Relaxed structures from a DFT study of interstitial Na at the threading edge (a-type) dislocation in ZnO (P63mc)

They can include metastable forms and reference structures, such as a clean host or a free molecule. Learned potentials proposed many of the starting structures, and made any amorphous part.

The defect in the dipole's cell (NaO340Zn340, charge +1), relaxed in r2SCAN:
681
Lattice="27.3351 0 0 1.646 28.0585 -0.0001 0 0 10.4225" pbc="T T T"
Zn 19.643 0.185 0.006
Zn 23.026 0.219 -0.001
Zn 16.264 0.264 0
Zn 19.785 16.896 0.042
Zn 22.825 16.893 0.043
Zn 15.53 20.365 0.005
Zn 27.075 20.367 0.005
Zn 19.598 25.522 0.025
Zn 22.982 25.506 0.025
Zn 16.154 25.737 0
Zn 26.44 25.691 0
Zn 21.304 19.592 0.055
Zn 18.548 20.171 0.068
Zn 24.053 20.168 0.066
Zn 21.292 22.66 0.076
O 11.961 8.842 1.947
O 3.344 8.897 1.94
O 9.111 9.218 1.933
O 6.177 9.283 1.921
O 1.607 11.713 1.946
O 13.683 11.677 1.949
O 4.559 12.015 1.933
O 10.735 11.964 1.939
O 7.665 12.125 1.94
O 21.309 14.084 1.949
O 18.255 14.212 1.949
O 24.363 14.216 1.949
O 3 14.79 1.947
O 12.287 14.755 1.95
O 6.089 14.93 1.948
O 9.223 14.917 1.95
O 21.301 19.715 1.898
O 16.269 0.237 1.992
O 19.644 0.158 1.995
O 23.022 0.19 1.991
O 26.471 0.349 1.98
O 12.834 0.443 1.984
O 2.588 0.532 1.978
O 9.408 0.638 1.985
O 6.015 0.67 1.983
O 17.97 2.908 1.98
O 21.332 2.88 1.979
O 24.716 2.939 1.976
O 14.586 3.023 1.979
O 0.816 3.092 1.973
O 11.154 3.238 1.98
O 4.271 3.306 1.978
O 7.711 3.463 1.993
O 19.671 5.625 1.969
O 23 5.632 1.967
O 16.34 5.697 1.968
O 26.355 5.72 1.965
O 2.423 5.902 1.963
O 12.977 5.85 1.967
O 9.539 6.137 1.978
O 5.891 6.223 1.98
O 21.324 8.425 1.959
O 18.142 8.473 1.959
O 24.509 8.483 1.957
O 15.006 8.621 1.955
O 27.648 8.647 1.952
O 19.762 11.278 1.956
O 22.869 11.281 1.956
O 16.689 11.428 1.953
O 25.941 11.442 1.951
O 15.278 14.517 1.955
O 27.338 14.538 1.954
O 19.79 16.933 1.986
O 22.819 16.931 1.985
O 16.865 17.356 1.959
O 25.744 17.362 1.957
O 1.426 17.587 1.959
O 13.854 17.568 1.96
O 4.512 17.726 1.956
O 10.786 17.713 1.957
O 7.653 17.769 1.956
O 18.558 20.203 2.031
O 24.042 20.199 2.029
O 15.54 20.367 1.971
O 27.064 20.366 1.97
O 2.859 20.489 1.963
O 12.429 20.487 1.964
O 6.049 20.554 1.962
O 9.253 20.554 1.962
O 17.686 22.978 1.965
O 24.906 22.962 1.962
O 14.326 23.145 1.979
O 28.286 23.119 1.977
O 4.315 23.243 1.971
O 7.655 23.291 1.971
O 10.986 23.257 1.973
O 19.602 25.494 2.023
O 22.979 25.477 2.022
O 16.147 25.726 1.991
O 26.447 25.677 1.989
O 2.554 25.85 1.979
O 12.731 25.912 1.982
O 5.966 25.978 1.977
O 9.348 25.999 1.978
O 21.291 22.643 2.094
Zn 19.276 22.011 2.546
Zn 23.314 22.002 2.547
Zn 19.644 2.048 2.602
Zn 16.251 2.131 2.599
Zn 23.038 2.082 2.598
Zn 26.471 2.233 2.595
Zn 12.82 2.332 2.596
Zn 2.591 2.419 2.593
Zn 9.384 2.534 2.595
Zn 6.023 2.564 2.595
Zn 17.989 4.785 2.596
Zn 21.337 4.757 2.596
Zn 24.697 4.817 2.592
Zn 14.625 4.901 2.592
Zn 0.76 4.967 2.589
Zn 11.204 5.114 2.592
Zn 4.213 5.181 2.593
Zn 7.705 5.368 2.596
Zn 19.719 7.489 2.597
Zn 22.934 7.496 2.596
Zn 16.528 7.555 2.596
Zn 26.131 7.576 2.593
Zn 1.921 7.717 2.588
Zn 13.404 7.68 2.591
Zn 4.918 7.921 2.585
Zn 10.383 7.867 2.589
Zn 18.176 10.323 2.598
Zn 21.317 10.275 2.599
Zn 24.459 10.333 2.597
Zn 15.096 10.473 2.592
Zn 27.541 10.497 2.59
Zn 3.202 10.743 2.578
Zn 12.095 10.694 2.582
Zn 6.14 11.106 2.591
Zn 9.152 11.05 2.597
Zn 19.74 13.115 2.599
Zn 22.881 13.118 2.598
Zn 16.658 13.269 2.593
Zn 25.966 13.282 2.592
Zn 13.685 13.532 2.585
Zn 1.604 13.565 2.584
Zn 10.698 13.804 2.592
Zn 4.592 13.851 2.591
Zn 7.652 13.958 2.598
Zn 21.305 15.89 2.627
Zn 18.166 16.033 2.598
Zn 24.447 16.038 2.597
Zn 15.263 16.372 2.592
Zn 27.352 16.391 2.592
Zn 3.022 16.636 2.595
Zn 12.263 16.603 2.595
Zn 6.097 16.776 2.597
Zn 9.201 16.762 2.598
Zn 19.771 18.754 2.564
Zn 22.829 18.752 2.564
Zn 16.953 19.203 2.622
Zn 25.65 19.206 2.621
Zn 1.342 19.439 2.598
Zn 13.935 19.42 2.599
Zn 4.474 19.581 2.595
Zn 7.65 19.624 2.596
Zn 10.819 19.568 2.596
Zn 15.955 22.195 2.595
Zn 26.644 22.193 2.594
Zn 2.666 22.346 2.59
Zn 12.625 22.342 2.592
Zn 5.997 22.418 2.591
Zn 9.311 22.417 2.592
Zn 21.287 24.585 2.619
Zn 17.807 24.847 2.614
Zn 24.773 24.827 2.614
Zn 14.388 25.019 2.599
Zn 28.215 24.992 2.597
Zn 4.292 25.117 2.594
Zn 11.015 25.13 2.597
Zn 7.661 25.163 2.595
Zn 19.586 27.407 2.609
Zn 22.984 27.389 2.609
Zn 16.144 27.615 2.603
Zn 26.435 27.563 2.603
Zn 2.553 27.733 2.596
Zn 12.72 27.799 2.597
Zn 5.978 27.861 2.594
Zn 9.348 27.88 2.598
Zn 7.622 8.377 2.765
Na 21.293 20.792 3.722
O 1.911 7.72 4.549
O 4.896 7.918 4.538
O 10.387 7.863 4.547
O 3.207 10.745 4.544
O 12.086 10.691 4.55
O 9.128 10.993 4.546
O 6.158 11.059 4.538
O 4.606 13.833 4.549
O 19.644 2.066 4.59
O 23.039 2.104 4.586
O 16.25 2.151 4.588
O 12.824 2.343 4.587
O 26.467 2.251 4.582
O 2.588 2.437 4.583
O 9.39 2.532 4.59
O 6.019 2.563 4.588
O 17.991 4.801 4.577
O 21.337 4.775 4.576
O 24.694 4.838 4.573
O 14.628 4.918 4.576
O 0.756 4.985 4.572
O 11.205 5.126 4.581
O 4.217 5.198 4.58
O 7.715 5.327 4.597
O 19.72 7.501 4.565
O 22.931 7.509 4.563
O 16.531 7.562 4.562
O 26.123 7.585 4.558
O 13.407 7.683 4.554
O 7.605 8.059 4.601
O 18.174 10.331 4.561
O 21.315 10.287 4.563
O 24.458 10.341 4.56
O 15.092 10.47 4.557
O 27.542 10.496 4.554
O 19.741 13.13 4.561
O 22.878 13.134 4.56
O 16.655 13.272 4.557
O 25.968 13.287 4.556
O 13.674 13.523 4.555
O 1.613 13.56 4.553
O 10.682 13.782 4.553
O 7.651 13.934 4.551
O 21.304 15.931 4.579
O 18.178 16.052 4.558
O 24.433 16.057 4.557
O 15.265 16.365 4.563
O 27.35 16.386 4.562
O 3.025 16.627 4.561
O 12.258 16.591 4.563
O 6.098 16.765 4.56
O 9.197 16.751 4.561
O 19.88 18.836 4.554
O 22.721 18.832 4.553
O 17.014 19.199 4.589
O 25.588 19.205 4.588
O 1.315 19.432 4.573
O 13.962 19.411 4.574
O 4.464 19.576 4.568
O 7.65 19.62 4.568
O 10.828 19.561 4.569
O 19.46 21.939 4.599
O 23.127 21.933 4.597
O 16.009 22.19 4.599
O 26.59 22.191 4.597
O 2.648 22.348 4.582
O 12.643 22.341 4.583
O 5.992 22.422 4.577
O 9.316 22.419 4.578
O 21.286 24.657 4.632
O 17.833 24.813 4.614
O 24.746 24.796 4.612
O 14.403 25.02 4.592
O 28.2 24.998 4.59
O 4.285 25.127 4.583
O 11.022 25.136 4.585
O 7.661 25.172 4.582
O 19.58 27.433 4.605
O 22.989 27.415 4.604
O 16.152 27.616 4.597
O 26.427 27.568 4.594
O 2.547 27.749 4.586
O 12.726 27.804 4.589
O 5.974 27.872 4.585
O 9.349 27.888 4.587
Zn 5.949 6.277 5.137
Zn 19.643 0.195 5.218
Zn 23.033 0.231 5.212
Zn 16.257 0.276 5.212
Zn 26.473 0.375 5.204
Zn 12.831 0.463 5.205
Zn 2.59 0.558 5.199
Zn 9.407 0.647 5.2
Zn 6.013 0.68 5.199
Zn 17.966 2.934 5.203
Zn 21.335 2.907 5.203
Zn 14.579 3.049 5.198
Zn 24.722 2.969 5.198
Zn 0.82 3.118 5.192
Zn 4.278 3.332 5.189
Zn 11.148 3.257 5.192
Zn 7.709 3.446 5.193
Zn 19.669 5.638 5.194
Zn 23.004 5.645 5.192
Zn 16.333 5.707 5.188
Zn 26.364 5.732 5.181
Zn 2.446 5.912 5.162
Zn 12.959 5.859 5.172
Zn 9.502 6.159 5.15
Zn 21.324 8.425 5.198
Zn 18.14 8.471 5.197
Zn 24.51 8.481 5.195
Zn 15.004 8.612 5.193
Zn 27.646 8.637 5.19
Zn 11.965 8.834 5.187
Zn 3.329 8.893 5.183
Zn 6.178 9.245 5.192
Zn 9.085 9.167 5.202
Zn 19.757 11.273 5.204
Zn 22.872 11.277 5.204
Zn 16.678 11.418 5.2
Zn 25.951 11.432 5.199
Zn 1.614 11.701 5.188
Zn 13.672 11.663 5.19
Zn 10.716 11.938 5.191
Zn 4.571 11.994 5.187
Zn 7.663 12.106 5.198
Zn 21.309 14.078 5.222
Zn 18.241 14.2 5.209
Zn 24.377 14.205 5.208
Zn 15.256 14.501 5.193
Zn 27.359 14.523 5.192
Zn 12.267 14.737 5.197
Zn 3.017 14.775 5.195
Zn 6.095 14.92 5.199
Zn 9.215 14.905 5.2
Zn 19.755 16.945 5.176
Zn 22.853 16.943 5.176
Zn 16.834 17.342 5.217
Zn 25.773 17.35 5.217
Zn 1.441 17.576 5.207
Zn 13.837 17.554 5.207
Zn 4.519 17.721 5.205
Zn 10.777 17.706 5.207
Zn 7.652 17.765 5.205
Zn 18.591 20.184 5.218
Zn 24.007 20.182 5.217
Zn 15.552 20.359 5.215
Zn 27.051 20.362 5.215
Zn 2.853 20.49 5.208
Zn 12.434 20.484 5.209
Zn 6.047 20.558 5.205
Zn 9.254 20.556 5.206
Zn 17.761 22.947 5.247
Zn 24.828 22.932 5.247
Zn 14.344 23.15 5.212
Zn 28.268 23.129 5.212
Zn 4.31 23.256 5.205
Zn 7.655 23.302 5.203
Zn 10.992 23.266 5.206
Zn 22.996 25.544 5.234
Zn 19.583 25.561 5.234
Zn 16.151 25.737 5.217
Zn 26.442 25.691 5.216
Zn 2.553 25.872 5.205
Zn 12.732 25.925 5.206
Zn 5.966 25.994 5.202
Zn 9.348 26.012 5.203
Zn 21.285 22.866 5.373
Zn 21.302 19.184 5.775
O 9.111 9.217 7.145
O 6.177 9.283 7.132
O 4.558 12.015 7.145
O 19.814 17.03 7.136
O 22.796 17.025 7.135
O 16.269 0.24 7.204
O 19.643 0.162 7.208
O 23.023 0.192 7.203
O 26.465 0.34 7.193
O 12.84 0.435 7.197
O 2.585 0.529 7.19
O 9.41 0.634 7.196
O 6.015 0.668 7.194
O 17.968 2.91 7.191
O 21.333 2.883 7.191
O 24.717 2.941 7.187
O 14.586 3.024 7.19
O 0.814 3.09 7.185
O 11.156 3.235 7.192
O 4.27 3.305 7.19
O 7.711 3.461 7.205
O 19.671 5.628 7.18
O 23.001 5.635 7.179
O 16.34 5.7 7.18
O 26.354 5.723 7.176
O 2.421 5.902 7.175
O 12.977 5.852 7.179
O 9.539 6.136 7.19
O 5.89 6.222 7.191
O 21.324 8.43 7.171
O 18.143 8.479 7.17
O 24.508 8.489 7.169
O 15.007 8.626 7.167
O 27.646 8.651 7.164
O 11.962 8.843 7.159
O 3.344 8.896 7.151
O 19.764 11.291 7.166
O 22.866 11.294 7.166
O 16.694 11.44 7.165
O 25.936 11.453 7.164
O 1.606 11.714 7.157
O 13.684 11.678 7.16
O 10.735 11.964 7.151
O 7.665 12.125 7.151
O 21.309 14.118 7.173
O 18.269 14.24 7.165
O 24.35 14.243 7.164
O 15.28 14.518 7.164
O 27.337 14.538 7.162
O 2.998 14.79 7.159
O 12.289 14.755 7.161
O 6.089 14.931 7.16
O 9.224 14.917 7.161
O 16.87 17.354 7.184
O 25.74 17.359 7.183
O 1.42 17.585 7.171
O 13.86 17.566 7.172
O 4.51 17.726 7.168
O 10.788 17.713 7.169
O 7.653 17.768 7.168
O 18.563 20.177 7.174
O 24.037 20.172 7.172
O 15.542 20.367 7.177
O 27.062 20.366 7.176
O 2.855 20.488 7.173
O 12.433 20.486 7.174
O 6.048 20.554 7.172
O 9.254 20.553 7.173
O 17.79 22.913 7.232
O 24.8 22.895 7.231
O 14.351 23.135 7.193
O 28.26 23.109 7.191
O 4.307 23.24 7.184
O 7.655 23.289 7.183
O 10.994 23.254 7.186
O 19.612 25.508 7.229
O 22.968 25.491 7.228
O 16.168 25.705 7.206
O 26.425 25.654 7.204
O 2.545 25.843 7.191
O 12.739 25.906 7.194
O 5.964 25.975 7.189
O 9.35 25.996 7.19
O 21.29 22.703 7.308
O 21.304 19.871 7.472
Zn 16.25 2.132 7.812
Zn 19.644 2.052 7.813
Zn 23.039 2.083 7.811
Zn 26.469 2.227 7.806
Zn 12.822 2.326 7.807
Zn 2.589 2.417 7.804
Zn 9.385 2.532 7.806
Zn 6.022 2.563 7.806
Zn 17.989 4.787 7.807
Zn 21.338 4.76 7.807
Zn 24.698 4.819 7.804
Zn 14.625 4.903 7.804
Zn 0.759 4.966 7.8
Zn 11.205 5.112 7.804
Zn 4.212 5.18 7.804
Zn 7.705 5.367 7.807
Zn 19.72 7.493 7.808
Zn 22.934 7.5 7.807
Zn 16.529 7.558 7.807
Zn 26.129 7.579 7.804
Zn 1.919 7.718 7.799
Zn 13.406 7.683 7.802
Zn 4.918 7.92 7.796
Zn 10.384 7.866 7.8
Zn 18.18 10.331 7.808
Zn 21.317 10.282 7.809
Zn 24.455 10.34 7.807
Zn 15.102 10.479 7.803
Zn 27.535 10.502 7.801
Zn 3.201 10.743 7.789
Zn 12.097 10.695 7.793
Zn 6.14 11.106 7.803
Zn 9.152 11.05 7.808
Zn 19.746 13.128 7.811
Zn 22.874 13.132 7.811
Zn 16.671 13.285 7.802
Zn 25.953 13.298 7.801
Zn 13.688 13.532 7.797
Zn 1.601 13.566 7.795
Zn 10.7 13.805 7.803
Zn 4.59 13.851 7.802
Zn 7.652 13.959 7.809
Zn 21.304 15.947 7.803
Zn 18.221 16.072 7.802
Zn 24.392 16.074 7.802
Zn 15.271 16.368 7.81
Zn 27.346 16.387 7.81
Zn 3.018 16.637 7.806
Zn 12.267 16.603 7.806
Zn 6.096 16.776 7.809
Zn 9.202 16.763 7.809
Zn 16.96 19.212 7.821
Zn 25.643 19.216 7.82
Zn 1.337 19.44 7.81
Zn 13.941 19.421 7.811
Zn 4.472 19.583 7.806
Zn 7.65 19.625 7.806
Zn 10.822 19.569 7.807
Zn 19.472 21.85 7.829
Zn 23.109 21.837 7.827
Zn 16.005 22.19 7.791
Zn 26.593 22.187 7.788
Zn 2.651 22.345 7.798
Zn 12.64 22.341 7.8
Zn 5.993 22.418 7.801
Zn 9.314 22.417 7.802
Zn 17.836 24.802 7.816
Zn 24.742 24.781 7.815
Zn 14.4 25.011 7.81
Zn 28.204 24.983 7.808
Zn 4.288 25.115 7.804
Zn 11.02 25.127 7.807
Zn 7.661 25.162 7.806
Zn 19.584 27.414 7.826
Zn 22.986 27.395 7.825
Zn 26.428 27.545 7.813
Zn 16.151 27.599 7.813
Zn 2.55 27.728 7.806
Zn 12.723 27.794 7.808
Zn 5.977 27.859 7.805
Zn 9.349 27.878 7.809
Zn 19.727 18.8 7.922
Zn 22.877 18.793 7.921
Zn 21.286 24.627 7.883
Zn 7.622 8.378 7.977
O 4.896 7.918 9.749
O 6.158 11.059 9.749
O 16.253 2.142 9.801
O 19.644 2.058 9.802
O 23.036 2.095 9.799
O 12.825 2.342 9.798
O 26.466 2.25 9.792
O 2.588 2.437 9.794
O 9.391 2.533 9.801
O 6.019 2.564 9.799
O 17.991 4.797 9.788
O 21.336 4.771 9.787
O 24.693 4.834 9.785
O 14.629 4.914 9.787
O 0.755 4.984 9.782
O 11.206 5.126 9.792
O 4.217 5.198 9.791
O 7.715 5.327 9.808
O 19.719 7.498 9.776
O 22.931 7.506 9.774
O 16.531 7.559 9.772
O 26.123 7.583 9.769
O 1.911 7.719 9.76
O 13.407 7.681 9.765
O 10.387 7.863 9.758
O 7.605 8.059 9.813
O 18.173 10.326 9.771
O 21.315 10.283 9.772
O 24.459 10.338 9.77
O 15.091 10.468 9.767
O 27.542 10.494 9.765
O 3.207 10.745 9.755
O 12.086 10.69 9.761
O 9.128 10.993 9.758
O 19.736 13.12 9.771
O 22.882 13.124 9.771
O 16.651 13.269 9.766
O 25.971 13.283 9.765
O 13.674 13.523 9.767
O 1.613 13.56 9.765
O 4.606 13.832 9.76
O 10.682 13.781 9.764
O 7.651 13.934 9.762
O 21.304 15.916 9.76
O 18.197 16.046 9.762
O 24.416 16.05 9.761
O 15.27 16.363 9.779
O 27.345 16.384 9.778
O 3.024 16.625 9.772
O 12.26 16.59 9.774
O 9.198 16.75 9.772
O 6.098 16.764 9.771
O 19.743 18.743 9.837
O 22.861 18.739 9.836
O 16.984 19.211 9.795
O 25.62 19.216 9.793
O 1.331 19.431 9.783
O 13.948 19.41 9.785
O 4.47 19.575 9.779
O 7.65 19.619 9.779
O 10.823 19.56 9.78
O 15.987 22.188 9.797
O 26.612 22.188 9.795
O 2.654 22.348 9.79
O 12.637 22.342 9.791
O 5.993 22.422 9.787
O 9.314 22.42 9.787
O 17.835 24.819 9.815
O 24.744 24.801 9.814
O 14.402 25.023 9.802
O 28.201 25.001 9.8
O 4.285 25.129 9.793
O 11.021 25.138 9.795
O 7.661 25.173 9.792
O 19.586 27.407 9.823
O 22.983 27.389 9.822
O 16.153 27.616 9.806
O 26.425 27.568 9.803
O 2.547 27.751 9.796
O 12.726 27.806 9.799
O 5.974 27.873 9.795
O 9.349 27.889 9.797
O 19.441 21.882 9.871
O 23.142 21.874 9.869
O 21.286 24.566 9.886
Zn 5.949 6.278 10.348
Zn 26.472 0.374 10.413
Zn 12.832 0.462 10.414
Zn 2.59 0.558 10.41
Zn 9.407 0.648 10.411
Zn 6.013 0.681 10.41
Zn 17.967 2.93 10.414
Zn 21.334 2.903 10.415
Zn 14.582 3.045 10.408
Zn 24.719 2.964 10.408
Zn 0.819 3.117 10.402
Zn 4.277 3.333 10.4
Zn 11.149 3.256 10.403
Zn 7.709 3.446 10.404
Zn 19.669 5.635 10.405
Zn 23.003 5.643 10.403
Zn 16.334 5.704 10.399
Zn 26.363 5.729 10.392
Zn 2.446 5.911 10.373
Zn 12.96 5.857 10.383
Zn 9.502 6.159 10.361
Zn 21.324 8.422 10.409
Zn 18.14 8.468 10.408
Zn 24.51 8.478 10.406
Zn 15.005 8.611 10.403
Zn 27.646 8.636 10.4
Zn 11.965 8.833 10.398
Zn 3.329 8.892 10.394
Zn 6.178 9.245 10.403
Zn 9.085 9.167 10.414
Zn 19.756 11.267 10.417
Zn 22.872 11.27 10.416
Zn 16.678 11.415 10.409
Zn 25.95 11.43 10.408
Zn 1.614 11.701 10.399
Zn 13.673 11.662 10.401
Zn 10.717 11.937 10.401
Zn 4.571 11.994 10.398
Zn 7.663 12.105 10.409
Zn 21.308 14.067 10.418
Zn 18.237 14.198 10.412
Zn 24.38 14.202 10.412
Zn 15.257 14.499 10.406
Zn 27.358 14.521 10.405
Zn 12.267 14.736 10.407
Zn 3.017 14.774 10.406
Zn 6.095 14.919 10.41
Zn 9.215 14.905 10.411
Zn 16.853 17.343 10.407
Zn 25.755 17.35 10.407
Zn 1.438 17.574 10.416
Zn 13.841 17.553 10.417
Zn 4.519 17.72 10.415
Zn 10.778 17.705 10.417
Zn 7.652 17.764 10.415
Zn 2.862 20.492 10.419
Zn 12.425 20.487 10.42
Zn 6.049 20.559 10.417
Zn 9.252 20.557 10.418
Zn 17.739 22.946 10.39
Zn 24.852 22.93 10.388
Zn 28.277 23.133 10.417
Zn 14.336 23.154 10.418
Zn 4.313 23.258 10.414
Zn 7.655 23.303 10.413
Zn 10.989 23.268 10.415
Zn 2.554 25.874 10.415
Zn 12.731 25.927 10.416
Zn 5.966 25.996 10.412
Zn 9.347 26.013 10.413
